Computed values

compound  space group  case  functional  remark  result
Ti8Ta2C5  P-1  -  DFT (r2SCAN)  -  density of states within about 0.4 eV of the Fermi level 0.629 states/eV per atom
La5Zn4Al  No. 123  -  r²SCAN+SOC  -  density of states within about 0.2 eV of the Fermi level 1.024 states/eV per atom
BiInSb2Se6  No. 8  -  r²SCAN+D4  -  electron effective mass 0.24 electron masses
CuGa2AsSe2  No. 36  (0 1 0) slab, 10.3 Å film  HSEsol  -  theoretical smallest direct gap 1.602 eV
Na2ScSbSe4  No. 10  -  PET-OMat-S+D3(BJ) (machine-learned potential)  -  volume 23.6 Å³ per atom
K2Li4AsSb  No. 25  Si_{Sb} center, 1 in 4  DFT-PBEsol  doubtful: the moment doesn't fit the electron count, so bands are partly filled on this k-mesh  net spin moment of the cell 0.778 μB; largest spin moment on one atom 0.218 μB
BaPdGa6  P4/mmm  neutral Ga vacancy (next to 5 Ga), 32-atom cell, from the pure elements  DFT-PBEsol  -  formation energy 1.43 eV
CoSe  No. 164  V_{Se}^0 center, 36-atom cell  DFT (r2SCAN)  doubtful: the cells may be in different spin or electronic states, so their differences needn't come from the stated change  density of states within about 0.4 eV of the Fermi level 0.702 states/eV per atom; net spin moment of the cell 36.17 μB